DFT results

formula, case, method, remark, result
methylated amorphous SiO2 with 2.8 Si-CH3/nm² and 1.4 OH/nm² (model of SiOCH), "reaction PhCOOH → C7H5O2* + H* (by O-H scission, opening one of the surface's Si-O bonds; PhCOOH = benzoic acid), 1.45 nm² cell, gas at 10 Pa", transition-state theory on rev-vdW-DF2//r2SCAN+rVV10, this method missed its lab check on sticking probabilities; one patch of a glass that a learned potential made; the slab may have a lower form; with estimated vibrations, "log k (base 10, k in s⁻¹) for the surface reaction from the adsorbed state at 250 °C -2.9"
"Cu (110), bare", "reaction [C4H9S]* + Hf(NMe2)4 → NMe2* + [C4H9S]Hf(NMe2)3 (Hf(NMe2)4 = tetrakis(dimethylamido)hafnium) at a full inhibitor layer of butanethiol (bound by BuSH → C4H9S* + ½ H2; 5.6 per nm²), less one molecule per cell,, 1.08 nm² cell, gas at 10 Pa", transition-state theory on rev-vdW-DF2//r2SCAN+rVV10, "not checked against measurements; a higher saddle may lie on the way; a surface atom is drawn up, over an unknown barrier; an inhibitor lifts off the surface, over an unknown barrier; from a constrained structure, not a true saddle; the true top may be higher; with estimated vibrations", "log k (base 10, k in s⁻¹) for the surface reaction from the adsorbed state at 250 °C -13.3"
amorphous Al2O3 with 7.2 OH per nm², "reaction ethanedithiol → C2H5S2* + H* (by S-H scission; ethanedithiol = 1,2-ethanedithiol), 1.11 nm² cell, gas at 10 Pa", transition-state theory on HSE06-D3(BJ)//r2SCAN+rVV10, r2SCAN+rVV10 missed its lab check on sticking probabilities; one patch of a glass that a learned potential made; the slab has a lower form; with estimated vibrations, "log k (base 10, k in s⁻¹) for the surface reaction from the adsorbed state at 250 °C 5.2"
pristine (100) surface of TiN, "reaction RuO4 → RuO4* (between the inhibitors) at a full inhibitor layer of benzotriazole (bound by benzotriazole → C6H4N3* + ½ H2; 5.0 per nm²), less one molecule per cell,, 1.78 nm² cell, gas at 10 Pa", transition-state theory on rev-vdW-DF2//r2SCAN+rVV10, "not checked against measurements; from a constrained structure, not a true saddle; the adsorbed precursor is ionized, so this holds only at about one per cell; the top may be a constrained point on the way into the layer; with estimated vibrations", "log k (base 10, k in s⁻¹) for the surface reaction from the adsorbed state at 250 °C 1.8"
amorphous TiO2 with 4.1 OH per nm², "reaction C5H13O2Si* + H2O → C5H14O3Si + H* at a full inhibitor layer of trimethoxy(propyl)silane (bound by Si(nPr)(OMe)3 + H* → SiC5H13O2* + CH4O; 2.0 per nm²), 1.46 nm² cell, gas at 10 Pa", transition-state theory on ωB97M-V//r2SCAN+rVV10, r2SCAN+rVV10 missed its lab check on layers' densities and losses; one patch of a glass that a learned potential made; the reference surface relaxed to a lower form, "log k (base 10, k in s⁻¹) for the surface reaction from the adsorbed state at 250 °C -6.1"
"amorphous WO3, OH coverage 4.1 nm⁻² (native WOx model)", "reaction O-H* + MoCl5 → O-MoCl4* + HCl at a full inhibitor layer of butylphosphonic acid (bound by BuPO3H2 + OH* → PC4H10O3* + H2O; 1.4 per nm²), 1.46 nm² cell, gas at 10 Pa", transition-state theory on optB88-vdW//r2SCAN+rVV10, "not checked against measurements; from a constrained structure, not a true saddle; one patch of a glass that a learned potential made; the products lie above the transition state; with estimated vibrations", "log k (base 10, k in s⁻¹) for the surface reaction from the adsorbed state at 400 °C 6.4"
"Ru (0001), bare", "reaction [C5H14NSi]* + HfCp(OMe)3 → OMe* + [C5H14NSi]Hf(C5H5)(OMe)2* (HfCp(OMe)3 = (cyclopentadienyl)trimethoxohafnium) at a full inhibitor layer of (dimethylamino)trimethylsilane (bound by SiMe3(NMe2) → SiC5H14N* + ½ H2; 1.9 per nm²), 1.57 nm² cell, gas at 10 Pa", transition-state theory on optB88-vdW//r2SCAN+rVV10, not checked against measurements; an unconfirmed saddle; with estimated vibrations, "log k (base 10, k in s⁻¹) for the surface reaction from the adsorbed state at 250 °C -10.6"
"W (110), bare", "reaction [C5H7O2]* + Mo(MeCp)(CO)2(NO) → [C5H7O2]Mo(MeCp)(CO)(NO)* + CO (Mo(MeCp)(CO)2(NO) = dicarbonyl(methylcyclopentadienyl)(nitrosyl)molybdenum) at a full inhibitor layer of acetylacetone (enol) (bound by Hacac → C5H7O2* + ½ H2; 2.7 per nm²), 1.48 nm² cell, gas at 10 Pa", transition-state theory on optB88-vdW//r2SCAN+rVV10, not checked against measurements; a spectator ligand has slipped on or left its metal; an unconfirmed saddle; with estimated vibrations, "log k (base 10, k in s⁻¹) for the surface reaction from the adsorbed state at 250 °C -15.1"
"hydroxylated monoclinic ZrO2(-111), with 4.5 bridging OH per nm²", "reaction O-H* + Hf(NMe2)4 → O-Hf(NMe2)3* + HNMe2 (Hf(NMe2)4 = tetrakis(dimethylamido)hafnium) at a full inhibitor layer of butylphosphonic acid (bound by BuPO3H2 + OH* → PC4H10O3* + H2O; 4.5 per nm²), less one molecule per cell,, 1.33 nm² cell, gas at 10 Pa", transition-state theory on HSE06-D3(BJ)//r2SCAN+rVV10, not checked against measurements; a higher saddle may lie on the way; an unconfirmed saddle; the reference layer relaxed to a lower form; with estimated vibrations, "log k (base 10, k in s⁻¹) for the surface reaction from the adsorbed state at 250 °C -9.3"
AlN(0001) surface terminated by NH2 on three quarters of the top Al and by NH3 on the remaining quarter, "reaction N-H* + HfCp(OMe)3 → N-Hf(OMe)3* + CpH (HfCp(OMe)3 = (cyclopentadienyl)trimethoxohafnium), 1.00 nm² cell, gas at 10 Pa", transition-state theory on HSE06-D3(BJ)//r2SCAN+rVV10, r2SCAN+rVV10 missed its lab check on sticking probabilities; a lower path may exist; the polar slab has an unscreened field; with estimated vibrations, "log k (base 10, k in s⁻¹) for the surface reaction from the adsorbed state at 250 °C -5.8"
"Pt (111), bare", "reaction [C4H9S]* + Hf(NMe2)4 → NMe2* + [C4H9S]Hf(NMe2)3 (Hf(NMe2)4 = tetrakis(dimethylamido)hafnium) at a full inhibitor layer of butanethiol (bound by BuSH → C4H9S* + ½ H2; 5.4 per nm²), 1.67 nm² cell, gas at 10 Pa", transition-state theory on optB88-vdW//r2SCAN+rVV10, "not checked against measurements; a surface atom is drawn up, over an unknown barrier; an inhibitor lifts off the surface, over an unknown barrier; from a constrained structure, not a true saddle; with estimated vibrations", "log k (base 10, k in s⁻¹) for the surface reaction from the adsorbed state at 250 °C -23.1"
β-Si3N4(0001) with 6.0 OH and 6.0 NH per nm², "reaction N-H* + Mo(C6H6)2 → N-Mo(C6H6)(C6H6·H)*, 1.50 nm² cell, gas at 10 Pa", transition-state theory on optB88-vdW//r2SCAN+rVV10, "r2SCAN+rVV10 missed its lab check on sticking probabilities; a higher saddle may lie on the way; a lower path may exist; from a constrained structure, not a true saddle; its electronic state is in doubt; the path was followed in a higher electronic state; the saddle may be that of another motion; the slab has a lower form; with estimated vibrations", "log k (base 10, k in s⁻¹) for the surface reaction from the adsorbed state at 250 °C -13.8"
"Co (0001), bare", "reaction [C2H3O2]* + MoCl5 → Cl* + [C2H3O2]MoCl4* at a full inhibitor layer of acetic acid (bound by AcOH → C2H3O2* + ½ H2; 6.8 per nm²), less one molecule per cell,, 1.47 nm² cell, gas at 10 Pa", transition-state theory on optB88-vdW//r2SCAN+rVV10, "not checked against measurements; from a constrained structure, not a true saddle; the adsorbed precursor is ionized, so this holds only at about one per cell; the rate leaves out the wait in a deeper state, so may be far too fast; the top may be a constrained point on the way into the layer; with estimated vibrations", "log k (base 10, k in s⁻¹) for the surface reaction from the adsorbed state at 400 °C 10.4"
a-HfO2 slab with 6.7 surface OH per nm², "reaction O-H* + Hf(MeCp)2Me(OMe) → O-Hf(MeCp)2Me* + MeOH (Hf(MeCp)2Me(OMe) = methoxo(methyl)bis(methylcyclopentadienyl)hafnium) at a full inhibitor layer of butanethiol (bound by BuSH + OH* → C4H9S* + H2O; 3.3 per nm²), 1.19 nm² cell, gas at 10 Pa", transition-state theory on ωB97M-V//r2SCAN+rVV10, "not checked against measurements; a surface atom is drawn up, over an unknown barrier; an unconfirmed saddle; one patch of a glass that a learned potential made; with estimated vibrations", "log k (base 10, k in s⁻¹) for the surface reaction from the adsorbed state at 250 °C -5.3"
OH/4H-SiC(0001) (one OH on every first-layer Si), "reaction O-H* + Ru(tmm)(CO)3 → O-Ru(CO)3(tmm·H)* (Ru(tmm)(CO)3 = tricarbonyl(trimethylenemethane)ruthenium), 0.98 nm² cell, gas at 10 Pa", transition-state theory on optB88-vdW//r2SCAN+rVV10, r2SCAN+rVV10 missed its lab check on sticking probabilities; on the hexagonally stacked one of this polytype's two terraces; with estimated vibrations, "log k (base 10, k in s⁻¹) for the surface reaction from the adsorbed state at 250 °C -4.7"
"H-capped silicon (100)-(2×1) surface, one H on each atom of the dimers", "reaction Si-H* + SiMe3(NMe2) → Si-NMe2* + SiHMe3 (SiMe3(NMe2) = (dimethylamino)trimethylsilane), 1.18 nm² cell, gas at 10 Pa", transition-state theory on rev-vdW-DF2//r2SCAN+rVV10, this method missed its lab check on sticking probabilities; with estimated vibrations, "log k (base 10, k in s⁻¹) for the surface reaction from the adsorbed state at 250 °C -3.0"
"OH-covered Cu2O(100) (5.6 bridging OH per nm²), a model for native Cu oxide", "reaction [C5H7O2]* + Ru(tmm)(CO)3 → [C5H7O2]Ru(tmm)(CO)2* + CO (Ru(tmm)(CO)3 = tricarbonyl(trimethylenemethane)ruthenium) at a full inhibitor layer of acetylacetone (enol) (bound by Hacac + OH* → C5H7O2* + H2O; 2.8 per nm²), less one molecule per cell,, 1.43 nm² cell, gas at 10 Pa", transition-state theory on HSE06-D3(BJ)//r2SCAN+rVV10, not checked against measurements; an unconfirmed saddle; with estimated vibrations, "log k (base 10, k in s⁻¹) for the surface reaction from the adsorbed state at 250 °C -10.3"
amorphous Ta2O5 with 4.7 OH per nm², "reaction O-H* + MoO2Cl2 → O-MoOCl2(OH)* at a full inhibitor layer of aniline (bound by aniline + OH* → C6H6N* + H2O; 3.9 per nm²), less one molecule per cell,, 1.27 nm² cell, gas at 10 Pa", transition-state theory on rev-vdW-DF2//r2SCAN+rVV10, not checked against measurements; an unconfirmed saddle; one patch of a glass that a learned potential made; the slab has a lower form; with estimated vibrations, "log k (base 10, k in s⁻¹) for the surface reaction from the adsorbed state at 400 °C 5.2"
clean C54-TiSi2(001), "reaction AcOH → C2H3O2* + H* (by C-H scission; AcOH = acetic acid), 1.57 nm² cell, gas at 10 Pa", transition-state theory on optB88-vdW//r2SCAN+rVV10, r2SCAN+rVV10 missed its lab check on sticking probabilities; includes a rearrangement of the surface; the slab has a lower form; with estimated vibrations, "log k (base 10, k in s⁻¹) for the surface reaction from the adsorbed state at 250 °C -1.6"
"Mo (110), bare", "reaction MoCl5 → MoCl4* + Cl* at a full inhibitor layer of trichloro(propyl)silane (bound by Si(nPr)Cl3 → SiC3H7* + 3 Cl*; 2.0 per nm²), less one molecule per cell,, 1.54 nm² cell, gas at 10 Pa", transition-state theory on optB88-vdW//r2SCAN+rVV10, "not checked against measurements; an unconfirmed saddle; the inhibitors move aside, over an unknown barrier; the reference layer relaxed to a lower form; with estimated vibrations", "log k (base 10, k in s⁻¹) for the surface reaction from the adsorbed state at 400 °C 10.6"